the reaction 4 Al(C2H5)3(g) + 2 Ti(CH3)Cl3(g) → TiAl2(s) + 2 Al(C2H5)2Cl(g) + TiCl4(g) + 9 C2H2(g) + 14 H2(g) by RPBE//rev-vdW-DF2 (remark: this method missed its lab check, putting depositions too far uphill) → reaction energy (electronic) 24.97 eV, Gibbs reaction energy at 200 °C, all gases at 1 bar each 9.62 eV, Gibbs reaction energy at 300 °C, all gases at 1 bar each 7.10 eV, Gibbs reaction energy at 400 °C, all gases at 1 bar each 4.54 eV
amorphous InGaZnO₄ with a low mass density of 5.53 g cm⁻³, O atom (neighbours Ga at 1.88 Å (which has 4 O), Ga at 1.91 Å (4 O), Zn at 2.06 Å (4 O), Zn at 2.40 Å (4 O); 2.29 Å from the defect) at an O vacancy (charge 0; the missing O was bonded to 1 In, 1 Ga and 1 Zn; nearest metals Zn at 2.2 Å, In at 2.2 Å, Ga at 2.6 Å, Zn at 3.2 Å and Zn at 3.3 Å) by HSE06 on r2SCAN geometries (remark: such values missed their lab check; a learned potential made the glass; it may ionize in a larger cell) → C_Q (e²qQ/h) of ¹⁷O 2.86 MHz, electric-field-gradient (EFG) asymmetry η 0.13
gaseous Fe(NO), name: nitrosyliron by binary-encounter-Bethe (BEB) theory on Hartree-Fock orbitals with an ωB97M-V threshold (remark: not checked against measurements; its ionization threshold is unsure; Hartree-Fock's electronic state may differ from DFT's; a ground state's spin is unsure; spin-contaminated) → electron-impact ionisation rate coefficient for Maxwellian electrons at kT = 2 eV 6.8e-16 m³/s, electron-impact ionisation rate coefficient for Maxwellian electrons at kT = 3 eV 3.2e-15 m³/s, electron-impact ionisation rate coefficient for Maxwellian electrons at kT = 5 eV 1.4e-14 m³/s, electron-impact ionisation rate coefficient for Maxwellian electrons at kT = 10 eV 5.3e-14 m³/s
reaction Ta(CH3)3Cl2(g) + 2 Si3H8(g) → TaSi2(s) + SiCl2(g) + 3 SiH3CH3(g) + 7/2 H2(g) by RPBE//rev-vdW-DF2 (remark: this method missed its lab check, putting depositions too far uphill) → reaction energy (electronic) -1.93 eV, Gibbs reaction energy at 200 °C, all gases at 1 bar each -4.22 eV, Gibbs reaction energy at 300 °C, all gases at 1 bar each -4.66 eV, Gibbs reaction energy at 400 °C, all gases at 1 bar each -5.09 eV
monoclinic P21/c ZrO₂ with 6.25% cation-site Fe doping and 1.56% of O sites vacant for charge compensation, stress-free, one quasi-random Zr30Fe2O63 cell by hybrid DFT (HSE06) → εr^S (static, mean) 19.4, smallest principal component of the clamped static dielectric tensor 16.9, intermediate principal static dielectric constant (strain-clamped) 20.2, largest principal low-frequency dielectric constant, clamped (fixed strain) 21.3
2H-MoTe2 (P63/mmc), interstitial Al by r2SCAN+rVV10 with HSE06 band edges (remark: a lower state may be missing; a further charge may be stable; a charge may not be stable) → q_max (stable charge states) 2 e
LaAlO₃ with the perovskite structure, (001) film at +2% biaxial strain, space group Imma, pseudocubic axes a ≤ b, single domain at 0 K and fixed strain by r2SCAN+rVV10 with PBEsol's Born charges and ε∞ (remark: not checked against measurements) → cross-plane relative permittivity εr from the D–E chord between ±1 MV/cm 24.1, P_ind normal to the film (E = 1 MV/cm) 2.04 μC/cm2, stored energy density at an out-of-plane field of 1 MV/cm 1.02 J/cm³
otherwise H-covered Si(001) with a (2×1) reconstruction, reaction AsH2* + H* → AsH* + H2(g) (elimination from an adsorbed fragment; the group's H leaves with the other site's H) at neighbouring atoms of two dimers in one row (Ge-AsH2 and Ge-H), 2.36 nm² cell by RPBE//r2SCAN+rVV10 (remark: not checked against measurements) → ΔE_rxn (separated products) 0.75 eV
hydroxylated m-ZrO₂(-111) slab carrying 4.5 bridging OH per nm², MoCl5 adsorbed on a full inhibitor layer of (dimethylamino)trimethylsilane (bound by SiMe3(NMe2) + H* → SiC3H9* + C2H7N; 3.0 per nm²), less one molecule per cell,, 1.33 nm² cell by HSE06-D3(BJ)//r2SCAN+rVV10 (remark: not checked against measurements; includes a rearrangement of the surface) → molecular adsorption energy, E(surface + molecule) − E(surface) − E(molecule) -2.33 eV
oxygen vacancy near the interface of silicon (001) with Si₄O₅N₂, 2.8 Å into the amorphous Si4O5N2 from interface 1, at a site bonded to 2 Si by HISS (remark: one site in one model; one charge is only metastable; the same calculation in HSE06 missed its lab check) → thermodynamic transition level ε(+2/+1) relative to the Si valence band maximum -0.20 eV
4H-SiC, titanium–vacancy complex (Ti_Si–V_Si), 4H polytype, charge -2, spin 1, on the hexagonal site of Si and the quasi-cubic site of Si, about Cs symmetry, nucleus: Ti with 4 C at 1.85 to 2.10 Å, part of the defect, 4.4 Å from the atom with the most spin by DD-PBE0 on HSE06 geometries (remark: not checked against measurements) → CQ(⁴⁷Ti) -38.3 MHz
H interstitial in amorphous In-Ga-Zn-O (In:Ga:Zn = 5:1:6), 162-atom sample no. 7 by HSE06 (relaxed in HSE06) (remark: a learned potential made the glass; the activation energy is too high, to judge by measurements) → long-range migration barrier from the lowest-energy site, charge state +1 1.25 eV
dissociation of adsorbed Co(CO)(NO) into adsorbed Co(NO) and CO on the Si-terminated CoSi₂(111) surface by harmonic transition-state theory on rev-vdW-DF2 (remark: this method missed its lab check on barriers; no saddle, as the path falls straight to the products) → log10 of the forward rate constant in s⁻¹ at 200 °C 6.1, log10 of the forward rate constant in s⁻¹ at 300 °C 7.5, log10 of the forward rate constant in s⁻¹ at 400 °C 8.5, base-10 logarithm of the per-site reverse rate constant in s⁻¹ at 300 °C and unit coverages 0.6
step in which adsorbed HCOOH and adsorbed O react to give adsorbed HCOO and adsorbed OH on Mo(111) by harmonic transition-state theory on r2SCAN+rVV10//rev-vdW-DF2 (remark: the same calculation in rev-vdW-DF2 missed its lab check on barriers) → log10 k_fwd (s⁻¹ per site, unit coverages) at 200 °C 12.8, log10 k_fwd (s⁻¹ per site, unit coverages) at 300 °C 12.7, log10 k_fwd (s⁻¹ per site, unit coverages) at 400 °C 12.6, base-10 logarithm of the per-site reverse rate constant in s⁻¹ at 300 °C and unit coverages 7.8
Nb on Mo's site beside O on S's site in free-standing monolayer 2H-MoS2 by hybrid DFT (HSE06) (remark: such values missed their lab check) → E(+1/0) - E_VBM -0.21 eV, E_CBM - E(+1/0) 2.43 eV, absolute (+1/0) transition level (vacuum level = 0) -6.58 eV, E(0/−1) - E_VBM 0.77 eV, E_CBM - E(0/−1) 1.45 eV, absolute (0/-1) transition level (vacuum level = 0) -5.60 eV
CHOH adsorbate on Ru(10-15) by rev-vdW-DF2 → sum of net atomic Bader charges over the adsorbate -0.25 e, ΔWF on adsorption, 1.35 nm² per adsorbate 0.09 eV, largest harmonic frequency of the adsorbed species 3354 cm^-1